compound; space group; method; remark; computed smallest direct gap [eV]
RbLiNd2Mo4O16; C2/c; HSE06; 4f levels left out; 4.83